First-principles data

Compound & Case & Method & Remark & Result \\
\hline
α-cristobalite SiO2(101) with 4.9 single silanols per nm² & band of the O-H stretch of weakly hydrogen-bonded OH bonded to Si (2 modes per cell) at the reacting site after the step O-H* + Si(nPr)Cl3 → O-SiCl3* + C3H8, 1.6 nm² cell & rev-vdW-DF2 & such values missed their lab check in r2SCAN+rVV10; the product may have lower forms & intensity-weighted band centre (harmonic) 3616 cm⁻¹ \\
polar orthorhombic (Pca21) Hf0.5Zr0.5O2 with Gd on 6.25% of the cation sites and compensating vacancies on 1.56% of the O sites & (001) film at -1% biaxial strain, one quasi-random Hf15Zr15Gd2O63 cell, lowest unconstrained path found for polarization reversal in 32 formula units & PBEsol & not checked against measurements & polarisation switching barrier 29.5 meV per formula unit \\
Al(OEt)3 adsorbed on bare Cu(111) & coverage 0.67 per nm², intact & r2SCAN+rVV10 & - & Q_Bader(adsorbate), net 0.01 e; adsorbate-induced work function change -0.51 eV \\
single C atom adsorbed on clean TiN(111) with Ti as the outermost layer & - & rev-vdW-DF2 & the program warned about an electronic state & d_min(adatom–Ti) at the lowest-energy adsorption site 1.99 angstrom; vertical adatom height in the most favourable adsorption site, referenced to the clean surface's outermost atom 1.20 angstrom; Bader charge in the most favourable adsorption site -1.46 e; unsigned Hirshfeld spin moment of the adatom in its ground-state adsorption site 0.01 μ_B \\
amorphous InGaZnO4 generated with a cooling rate of 3 K/ps & Ga atom (bonded to 4 O; 3.74 Å from the defect) at an O vacancy holding two H (charge 0; as two H on metals; the missing O was bonded to 3 In and 1 Zn; nearest metals Zn at 1.9 Å, In at 2.2 Å, In at 2.2 Å, In at 2.3 Å and Ga at 3.1 Å) & LAK on r2SCAN geometries & such values missed their lab check; a learned potential made the glass & ⁷¹Ga quadrupolar coupling constant C_Q 14.4 MHz \\
B-Nb2O5 & gadolinium substituting for niobium & DD-RSH-CAM & 4f levels left out & (−1/0) CTL above the VBM 1.52 eV; (−1/0) CTL below the CBM 3.45 eV; (−2/−1) CTL above the VBM 1.99 eV; (−2/−1) CTL below the CBM 2.98 eV \\
MoSi2 (C11b), (103)[010] symmetric tilt GB, P on Mo site & most stable site, one solute atom per 0.99 nm² & r2SCAN & - & minimum P-Si distance from the solute 2.26 angstrom; minimum P-Mo distance from the solute 2.70 angstrom; Q_Bader(P solute) -1.46 e; volume of the Voronoi polyhedron around the P solute 13.9 Å^3 \\
reaction TaH(Cp)* → Ta(Cp)* + H* on N-terminated ε-TaN(10-11) & - & rev-vdW-DF2 & - & TS Ta···H distance (bond cleavage) 2.63 angstrom; TS imaginary mode frequency with a frozen slab (absolute value) 451 cm⁻¹; q_Bader(ads) at the TS 0.34 e; ΔZPE‡ (forward) -0.08 eV \\